Q: What does B2GP-PLYP-D3(BJ)//ωB97X-D3(BJ) give for the gas-phase ion-pair formation e⁻ + SiF(OMe)2 → Si(OMe)2⁺ + F⁻ + e⁻ (remark: not checked against measurements)?
A: The thermochemical threshold energy at 0 K is 9.61 eV.

Task: estimate the PBE0-D3(BJ)//ωB97X-D3(BJ) result for the gas-phase dissociative ionization e⁻ + Te(tBu)F → Te(tBu) + F⁺ + 2 e⁻ (remark: not checked against measurements).
Answer: thermochemical threshold energy at 0 K 20.95 eV

Q: What does B2GP-PLYP-D3(BJ)//ωB97X-D3(BJ) give for the H⁻ + HfF⁺ ion-pair channel of gas-phase HfHF under electron impact (remark: not checked against measurements)?
A: The thermochemical threshold energy at 0 K is 9.19 eV.

Task: estimate the B2GP-PLYP-D3(BJ)//ωB97X-D3(BJ) result for the gas-phase dissociative electron attachment e⁻ + Nb(NEt2)2 → Nb(NEt2) + NEt2⁻ (remark: not checked against measurements).
Answer: thermochemical threshold energy at 0 K 3.17 eV

Q: What does r²SCAN-D4//ωB97X-D3(BJ) give for the gas-phase electron-impact dissociative ionization TiHF<sub>2</sub> + e⁻ → F⁺ + TiHF + 2e⁻ (remark: not checked against measurements)?
A: The thermochemical threshold energy at 0 K is 23.99 eV.

Task: estimate the ωB97M-V//ωB97X-D3(BJ) result for the gas-phase dissociative electron attachment e⁻ + GeCl2(OMe2) → GeCl2⁻ + Me2O (remark: not checked against measurements).
Answer: thermochemical threshold energy at 0 K -0.74 eV

Task: estimate the ωB97M-V//ωB97X-D3(BJ) result for the reaction MoBr₂(CO)₄(g) + e⁻ → MoBr(CO)₄⁻(g) + Br(g) (remark: not checked against measurements; far from the other functionals).
Answer: thermochemical threshold energy at 0 K -0.65 eV

Task: estimate the PBE0-D3(BJ)//ωB97X-D3(BJ) result for the gas-phase dissociative ionization e⁻ + MgCl(SMe) → MgCl⁺ + SMe + 2 e⁻ (remark: not checked against measurements).
Answer: thermochemical threshold energy at 0 K 10.86 eV

Task: estimate the B2GP-PLYP-D3(BJ)//ωB97X-D3(BJ) result for the gas-phase dissociative ionization e⁻ + AlH3(NEtMe2) → AlH2(NEtMe2)⁺ + H + 2 e⁻ (remark: not checked against measurements).
Answer: thermochemical threshold energy at 0 K 8.66 eV

Task: estimate the PBE0-D3(BJ)//ωB97X-D3(BJ) result for the gas-phase dissociative ionization e⁻ + Mo(dmae) → Mo + dmae⁺ (rearranged) + 2 e⁻ (dmae: 2-dimethylaminoethoxo) (remark: not checked against measurements).
Answer: thermochemical threshold energy at 0 K 8.12 eV

Q: What does r²SCAN-D4//ωB97X-D3(BJ) give for the gas-phase dissociative ionization e⁻ + ScCl3(OMe2) → ScCl3 + Me2O⁺ + 2 e⁻ (remark: not checked against measurements)?
A: The thermochemical threshold energy at 0 K is 10.93 eV.

Task: estimate the r²SCAN-D4//ωB97X-D3(BJ) result for the gas-phase dissociative electron attachment e⁻ + Si(OMe)(OEt) → Si(OMe)⁻ + OEt (remark: not checked against measurements; a structure keeps a stray imaginary mode).
Answer: thermochemical threshold energy at 0 K 3.85 eV

Q: What does CCSD(T)//ωB97X-D3(BJ) give for the gas-phase electron-impact dissociative ionization SeO<sub>2</sub>F + e⁻ → O⁺ + SeOF + 2e⁻ (remark: not checked against measurements)?
A: The thermochemical threshold energy at 0 K is 16.00 eV.

Q: What does ωB97M-V//ωB97X-D3(BJ) give for dissociative electron ionisation of an isolated TaI<sub>4</sub> molecule into TaI<sub>3</sub>⁺, atomic iodine and 2 outgoing electrons (remark: not checked against measurements; includes a large, rough spin-orbit shift)?
A: The thermochemical threshold energy at 0 K is 10.12 eV.

Q: What does ωB97M-V//ωB97X-D3(BJ) give for the gas-phase DEA reaction TaOI + e⁻ → TaI⁻ + O (remark: not checked against measurements; a ground state's spin is unsure)?
A: The thermochemical threshold energy at 0 K is 6.31 eV.

Task: estimate the r²SCAN-D4//ωB97X-D3(BJ) result for the gas-phase dissociative ionization e⁻ + Mo(CO)5(PF3) → Mo(CO)5 + PF3⁺ + 2 e⁻ (remark: not checked against measurements).
Answer: thermochemical threshold energy at 0 K 12.61 eV

Q: What does CCSD(T)//ωB97X-D3(BJ) give for dissociative electron ionisation of an isolated BH(OH) molecule into B(OH)⁺, atomic hydrogen and 2 outgoing electrons (remark: not checked against measurements)?
A: The thermochemical threshold energy at 0 K is 12.02 eV.

Task: estimate the PBE0-D3(BJ)//ωB97X-D3(BJ) result for the gas-phase dissociative electron attachment e⁻ + As(tBu)Cl2 → AsCl2⁻ + tBu (remark: not checked against measurements; a ground state's spin is unsure).
Answer: thermochemical threshold energy at 0 K 0.69 eV

Task: estimate the r²SCAN-D4//ωB97X-D3(BJ) result for dissociative electron ionisation of an isolated ReO<sub>2</sub>Br molecule into ReOBr⁺, atomic oxygen and 2 outgoing electrons (remark: not checked against measurements).
Answer: thermochemical threshold energy at 0 K 15.69 eV

Q: What does PBE0-D3(BJ)//ωB97X-D3(BJ) give for the gas-phase dissociative ionization e⁻ + GeH2(SiH3) → GeH(SiH3) + H⁺ + 2 e⁻ (remark: not checked against measurements)?
A: The thermochemical threshold energy at 0 K is 16.19 eV.

Task: estimate the PBE0-D3(BJ)//ωB97X-D3(BJ) result for the gas-phase dissociative electron attachment e⁻ + AlBr3(NHMe2) → AlBr2(NHMe2)⁻ + Br (remark: not checked against measurements).
Answer: thermochemical threshold energy at 0 K 3.06 eV

Q: What does CCSD(T)//ωB97X-D3(BJ) give for non-resonant production of the fragment ion pair In⁺ + NH<sub>2</sub>⁻ by electron impact on gaseous In(NH<sub>2</sub>) (remark: not checked against measurements)?
A: The thermochemical threshold energy at 0 K is 8.09 eV.

Task: estimate the ωB97M-V//ωB97X-D3(BJ) result for the gas-phase dissociative electron attachment e⁻ + Ru(CO)4(NMe3) → Ru(CO)3(NMe3)⁻ + CO (remark: not checked against measurements).
Answer: thermochemical threshold energy at 0 K 0.56 eV

Q: What does CCSD(T)//ωB97X-D3(BJ) give for the gas-phase dissociative ionization e⁻ + SiOClBr → SiClBr + O⁺ + 2 e⁻ (remark: not checked against measurements)?
A: The thermochemical threshold energy at 0 K is 18.97 eV.